First-principles data

[MACE-MPA-0+D3(BJ) (machine-learned potential)] trigonal Ga2TeSe (P-3m1), under uniaxial strain of -1.5% in the [1-100] direction: lowest optical phonon at the zone centre (negative if imaginary) = 22.00 cm⁻¹
[PBE+D3(BJ)] trigonal WMoS2Se2 (P3m1), (0001)-plane biaxial strain: +2.4%, cell clamped out of plane (remark: doubtful): static dielectric constant = 13
[PBE+U] rhombohedral Ba4CoRe2O12 (R-3m): largest spin moment on one atom = 2.740 μB
[PBE0+D3(BJ)-ATM] monoclinic AlGaV2Se8 (C2), ε_biax = +1.5% in the (001) plane (remark: doubtful: it includes the strain energy of another functional's geometry): energy relative to the unstrained cell = 1.775 meV/atom
[GGA-PBE] cubic CrSb (chromium antimonide) (F-43m), under 10 GPa: density of states within about 0.2 eV of the Fermi level = 0.428 states/eV per atom, mean Fermi velocity = 5.428 10⁵ m/s, spin polarisation near the Fermi level = 96.73 %, largest spin moment on one atom = 3.128 μB, enthalpy relative to the P63/mmc structure = 950.8 meV/atom [measured: CrSb (B8_1 (NiAs type), P63/mmc) at ambient pressure: ordered moment = 2.7 μB (for Cr, given as 2S, below Neel point, neutron diffraction)]
[LAK] HfGeO4 (I41/a), at 20 GPa: mean electron effective mass = 0.84 electron masses
[PBE0] trigonal GeSnO4 (P312): computed smallest direct gap = 5.125 eV
[GGA-PBEsol] tetragonal Cu2MnTiS4 (I-42m) (remark: not the ground state): largest spin moment on one atom = 3.986 μB